Relaxed structures from a DFT study of these cases:
- an O dangling bond (backed by one Si) with added F near the interface of SiO2 on Si0.75Ge0.25(001) strained to Si
- an O dangling bond (backed by one Si) near the interface of SiO2 on Si0.75Ge0.25(001) strained to Si

They can include metastable forms and reference structures, such as a clean host or a free molecule. Learned potentials proposed many of the starting structures, and made any amorphous part.

A periodic cell (FGe20H5O69Si113, charge -1, net moment 1 μB), relaxed in HSE06:
208
Lattice="10.8886 0 0 0 10.8886 0 0.5327 0.1803 30.2467" pbc="T T T"
O 2.838 8.185 0.187
O 8.336 2.71 0.29
Si 4.426 4.113 0.624
Si 1.681 7.085 0.605
Si 3.957 9.309 0.647
Si 1.298 1.27 0.717
Si 9.172 9.109 0.75
Si 7.262 1.561 0.783
Si 7.479 7.377 0.781
Si 9.453 3.777 0.865
Si 2.842 5.409 1.855
Si 2.834 0.025 1.982
Si 8.331 5.521 1.992
Si 0.113 8.191 1.971
Si 5.602 8.195 1.958
Si 5.687 2.765 2.058
Si 8.309 10.843 2.106
Si 0.065 2.597 2.189
Si 4.222 1.397 3.329
Si 1.522 4.063 3.32
Si 4.22 6.769 3.269
Si 7.004 4.143 3.407
Si 9.714 6.804 3.385
Si 1.482 9.54 3.351
Si 6.87 9.544 3.416
Si 9.626 1.272 3.529
Si 2.887 2.753 4.716
Si 2.883 8.163 4.659
Si 8.31 8.182 4.717
Si 8.32 2.749 4.783
Ge 0.155 5.402 4.761
Ge 5.542 5.438 4.754
Ge 0.134 10.809 4.847
Ge 5.518 10.904 4.79
Ge 1.546 6.826 6.135
Si 4.163 9.493 6.143
Ge 1.528 1.389 6.155
Ge 6.938 1.403 6.18
Si 4.197 4.07 6.164
Si 9.671 4.053 6.18
Ge 6.954 6.833 6.152
Si 9.617 9.469 6.199
Si 2.875 5.437 7.546
Si 8.312 5.42 7.523
Si 11.009 8.144 7.534
Si 5.548 8.187 7.532
Si 2.852 10.863 7.534
Si 8.297 10.878 7.55
Si 5.553 2.749 7.553
Si 11.018 2.718 7.56
Si 4.189 1.372 8.872
Si 9.639 1.364 8.918
Si 1.516 4.062 8.896
Si 6.954 4.075 8.9
Si 4.206 6.824 8.912
Si 9.655 6.783 8.882
Si 1.481 9.505 8.887
Si 6.919 9.527 8.896
Si 8.297 8.152 10.217
Si 2.883 2.729 10.268
Si 8.298 2.737 10.294
Ge 5.574 5.429 10.29
Ge 11.005 5.397 10.275
Si 2.848 8.191 10.276
Ge 5.526 10.901 10.273
Ge 10.995 10.85 10.293
Si 9.592 9.464 11.643
Ge 1.533 1.362 11.677
Ge 6.888 1.409 11.71
Si 4.216 4.057 11.691
Si 9.651 4.056 11.703
Ge 1.51 6.788 11.683
Ge 6.975 6.825 11.696
Si 4.16 9.558 11.682
Si 11.032 2.709 13.041
Si 10.927 8.103 13.014
Si 5.548 8.226 12.994
Si 8.22 10.807 12.987
Si 2.911 5.42 13.066
Si 8.329 5.421 13.095
Si 2.854 10.894 13.134
Si 5.526 2.774 13.165
Si 9.605 1.277 14.243
Si 1.415 9.43 14.322
Si 1.546 4.046 14.397
Si 4.265 6.873 14.369
Si 6.867 9.516 14.426
Si 6.965 4.129 14.499
Si 9.627 6.799 14.496
Si 4.171 1.407 14.563
Si 10.882 10.744 15.592
Si 8.365 2.639 15.68
Si 2.805 8.148 15.692
Ge 11.081 5.406 15.793
Ge 5.765 5.736 15.847
Si 8.233 8.197 15.809
Si 3.002 2.961 15.941
Ge 5.565 10.9 15.905
O 1.033 0.875 16.333
Si 10.059 3.618 16.954
Si 7.287 1.159 17.14
Si 4.194 4.586 17.075
Si 1.804 6.565 17.107
Si 3.951 9.591 17.104
Si 9.391 9.737 17.08
O 2.291 2.619 17.428
Si 0.78 2.012 17.464
Ge 6.909 7.172 17.531
O 3.015 5.596 17.616
O 8.353 10.897 17.619
H 3.002 10.53 17.758
O 5.014 3.965 18.326
H 9.595 4.012 18.292
O 6.796 2.02 18.425
O 1.083 7.222 18.397
O 9.972 8.941 18.381
Si 5.292 8.544 18.668
O 11.148 1.271 18.789
Si 6.299 3.398 19.119
O 7.526 4.469 19.15
O 9.583 6.408 19.158
Si 10.621 7.664 19.156
Si 8.013 6.01 19.397
O 5.886 9.842 19.484
O 4.702 7.516 19.787
Si 10.879 1.274 20.39
O 5.816 3.094 20.601
O 11.026 8.151 20.63
O 9.28 1.167 20.727
O 0.601 2.638 20.94
O 0.66 10.783 20.928
O 4.641 0.792 21.038
O 7.785 6.315 20.976
Si 5.586 10.383 20.996
O 1.758 5.003 21.239
O 3.258 2.993 21.314
Si 4.481 7.63 21.416
Si 4.693 2.346 21.502
Si 10.923 9.448 21.593
O 7.008 10.823 21.603
Si 8.562 0.221 21.842
O 3.009 7.167 21.779
O 4.834 9.187 21.783
O 9.338 9.694 21.844
Si 1.751 3.228 21.952
O 5.58 6.737 22.191
Si 7.043 6.135 22.418
Si 2.255 5.865 22.574
O 7.001 4.578 22.875
F 1.804 1.977 23
O 5.281 2.509 23.004
O 0.773 9.191 22.985
O 1.266 4.342 23.08
O 8.726 0.927 23.278
O 3.6 5.273 23.318
O 7.77 6.974 23.6
O 1.405 6.742 23.671
Si 6.235 3.512 23.837
Si 0.719 8.085 24.158
O 10.072 7.781 24.522
Si 8.114 1.22 24.729
O 7.263 2.588 24.678
O 5.379 4.344 24.923
Si 3.968 5.133 24.852
Si 8.637 7.245 24.936
O 7.204 10.835 25.195
O 4.145 6.591 25.535
O 1.402 8.7 25.477
O 2.809 4.301 25.601
O 9.359 1.447 25.736
O 8.763 5.847 25.767
O 7.985 8.389 25.899
O 5.47 8.855 25.996
Si 6.916 9.572 26.171
H 2.89 10.634 26.156
O 0.793 2.7 26.369
Si 4.574 7.661 26.647
Si 2.182 9.453 26.658
Si 10.199 2.248 26.846
Si 2.068 3.587 26.81
O 9.395 3.619 27.213
Si 9 5.196 27.222
O 3.265 8.386 27.274
O 3.139 2.629 27.565
O 5.338 4.143 27.674
O 6.958 10.19 27.683
O 5.418 6.835 27.78
O 1.122 9.946 27.794
O 1.626 4.742 27.854
O 5.379 1.446 28.006
O 10.201 6.028 27.957
O 10.387 1.194 28.081
O 7.633 5.367 28.066
Si 4.579 2.829 28.246
Si 6.05 5.45 28.328
Si 6.174 0.237 28.737
Si 0.598 5.519 28.801
Si 11.051 10.777 28.784
O 9.942 9.767 29.427
O 1.409 6.718 29.529
H 7.729 7.309 29.598
O 5.133 10.2 29.57
O 7.231 0.943 29.73
O 4.417 3.137 29.837
O 10.926 4.482 29.901
O 5.794 5.366 29.941
H 2.389 2.405 30.008
O 0.978 0.358 30.099

A periodic cell (FGe20H5O69Si113, charge -2), relaxed in HSE06:
208
Lattice="10.8886 0 0 0 10.8886 0 0.5327 0.1803 30.2467" pbc="T T T"
O 2.845 8.192 0.197
O 8.335 2.721 0.301
Si 4.442 4.119 0.609
Si 1.687 7.09 0.603
Si 3.965 9.317 0.645
Si 1.305 1.276 0.703
Si 9.184 9.123 0.743
Si 7.264 1.569 0.791
Si 7.489 7.387 0.778
Si 9.451 3.788 0.876
Si 2.851 5.41 1.847
Si 2.836 0.033 1.981
Si 8.329 5.531 2.002
Si 0.119 8.196 1.97
Si 5.608 8.2 1.957
Si 5.689 2.774 2.062
Si 8.314 10.848 2.109
Si 0.064 2.592 2.185
Si 4.223 1.403 3.331
Si 1.526 4.063 3.312
Si 4.223 6.772 3.267
Si 7.003 4.15 3.414
Si 9.717 6.812 3.389
Si 1.485 9.546 3.352
Si 6.875 9.547 3.418
Si 9.628 1.276 3.535
Si 2.887 2.756 4.718
Si 2.886 8.166 4.659
Si 8.312 8.186 4.723
Si 8.321 2.754 4.788
Ge 0.159 5.402 4.758
Ge 5.54 5.444 4.761
Ge 5.519 10.908 4.792
Ge 0.135 10.811 4.852
Ge 1.547 6.828 6.136
Si 4.164 9.496 6.146
Ge 1.527 1.392 6.16
Ge 6.938 1.407 6.184
Si 4.195 4.073 6.17
Si 9.673 4.057 6.184
Ge 6.954 6.837 6.157
Si 9.618 9.473 6.206
Si 8.311 5.422 7.529
Si 11.009 8.144 7.539
Si 5.547 8.19 7.538
Si 2.85 10.865 7.538
Si 11.017 2.721 7.566
Si 5.551 2.751 7.559
Si 2.873 5.44 7.553
Si 8.296 10.881 7.557
Si 4.185 1.374 8.878
Si 9.637 1.367 8.925
Si 1.514 4.064 8.903
Si 6.952 4.077 8.907
Si 4.205 6.826 8.919
Si 9.654 6.784 8.889
Si 1.48 9.506 8.894
Si 6.918 9.53 8.903
Si 8.294 8.153 10.225
Si 2.88 2.73 10.276
Si 8.295 2.738 10.302
Ge 5.572 5.431 10.3
Ge 11.001 5.397 10.284
Si 2.845 8.191 10.285
Ge 5.521 10.902 10.279
Ge 10.992 10.851 10.302
Ge 1.528 1.364 11.688
Ge 6.881 1.409 11.717
Si 4.212 4.057 11.701
Si 9.647 4.056 11.714
Ge 1.506 6.788 11.694
Ge 6.973 6.827 11.707
Si 9.589 9.465 11.653
Si 4.156 9.558 11.692
Si 10.922 8.103 13.025
Si 5.544 8.227 13.006
Si 8.209 10.805 12.994
Si 11.025 2.706 13.055
Si 2.905 5.417 13.079
Si 8.325 5.422 13.107
Si 2.85 10.893 13.144
Si 5.521 2.773 13.176
Si 9.589 1.274 14.252
Si 1.411 9.429 14.333
Si 1.538 4.043 14.413
Si 4.264 6.869 14.378
Si 6.862 9.515 14.442
Si 6.962 4.127 14.511
Si 9.622 6.801 14.511
Si 4.166 1.406 14.575
Si 10.876 10.749 15.601
Si 8.363 2.641 15.697
Si 2.804 8.146 15.698
Ge 11.075 5.406 15.808
Si 8.229 8.199 15.827
Ge 5.763 5.732 15.858
Ge 5.559 10.901 15.921
Si 2.991 2.953 15.96
O 1.025 0.916 16.29
Si 10.058 3.62 16.976
Si 4.189 4.581 17.088
Si 1.8 6.569 17.119
Si 3.951 9.581 17.117
Si 9.391 9.743 17.101
Si 7.277 1.166 17.163
O 2.286 2.606 17.441
Si 0.772 2 17.481
O 3.014 5.599 17.603
Ge 6.908 7.16 17.55
O 8.34 10.896 17.619
H 2.989 10.524 17.746
O 5.024 3.963 18.32
H 9.569 4.022 18.3
O 6.791 2.024 18.444
O 1.076 7.251 18.383
O 9.955 8.935 18.39
O 11.105 1.192 18.743
Si 5.273 8.518 18.693
Si 6.282 3.395 19.157
O 7.515 4.465 19.18
O 9.59 6.411 19.161
Si 10.627 7.671 19.18
Si 8.027 5.998 19.424
O 5.891 9.809 19.486
O 4.661 7.488 19.779
Si 10.878 1.309 20.374
O 5.77 3.091 20.619
O 11.039 8.181 20.632
O 9.274 1.151 20.72
O 0.539 2.749 20.743
O 0.674 10.813 20.901
O 7.81 6.322 20.992
Si 5.599 10.331 21.017
O 4.696 0.759 21.055
O 1.891 4.926 21.098
O 3.202 2.847 21.382
Si 4.409 7.581 21.426
Si 4.657 2.313 21.536
Si 10.975 9.484 21.602
O 7.041 10.728 21.611
Si 8.579 0.207 21.848
O 2.956 7.137 21.799
O 4.817 9.143 21.774
Si 1.657 3.337 21.883
O 9.393 9.707 21.895
O 5.576 6.718 22.15
Si 7.028 6.134 22.418
Si 2.164 5.679 22.54
F 1.454 1.91 22.767
O 7.011 4.574 22.869
O 5.305 2.489 23.022
O 0.837 9.207 22.985
O 1.384 4.266 23.211
O 8.694 0.953 23.269
O 3.625 5.31 23.306
O 1.321 6.684 23.597
O 7.738 6.98 23.61
Si 6.236 3.52 23.839
Si 0.728 8.043 24.103
O 10.053 7.844 24.475
Si 8.117 1.246 24.727
O 7.27 2.614 24.706
Si 3.983 5.166 24.821
O 5.396 4.369 24.923
Si 8.645 7.27 24.912
O 7.216 10.859 25.218
O 4.188 6.625 25.518
O 1.406 8.605 25.466
O 9.374 1.46 25.728
O 2.872 4.36 25.669
O 8.797 5.877 25.757
O 7.988 8.396 25.903
O 5.478 8.893 26.029
H 2.849 10.6 26.086
Si 6.934 9.588 26.177
O 0.821 2.708 26.366
Si 4.585 7.678 26.643
Si 2.166 9.415 26.613
Si 10.222 2.265 26.822
Si 2.09 3.602 26.804
O 9.421 3.636 27.205
Si 9.018 5.213 27.201
O 3.27 8.395 27.277
O 3.147 2.628 27.574
O 5.36 4.141 27.678
O 6.991 10.194 27.702
O 5.421 6.846 27.79
O 1.109 9.931 27.756
O 1.627 4.721 27.888
O 5.394 1.447 28.006
O 7.648 5.381 28.05
O 10.208 6.04 27.966
O 10.402 1.209 28.068
Si 4.592 2.831 28.236
Si 6.065 5.459 28.313
Si 6.189 0.241 28.735
Si 0.602 5.524 28.803
Si 11.068 10.785 28.75
O 9.959 9.791 29.429
O 1.415 6.728 29.532
H 7.74 7.309 29.598
O 5.145 10.207 29.576
O 7.232 0.949 29.745
O 4.438 3.135 29.835
O 10.925 4.511 29.928
O 5.817 5.369 29.936
H 2.405 2.44 30.03
O 1.022 0.363 30.057
